DFT results

formula, symmetry, method, result
SrCeO3, Pnma, DFT-PBE, atomic volume 16.2 Å3/atom
Fe2Ir3Al, #164, DFT-r2SCAN, density of states at the Fermi energy 0.328 per eV per atom
KCuF4, #36, HSE06+D3, atomic volume 13.8 Å3/atom
LaBe2C2, #127, DFT-r2SCAN, mass per unit volume 4.57 g cm⁻³; energy above the convex hull of competing phases 203 meV atom⁻¹; density of states at the Fermi energy 0.55 per eV per atom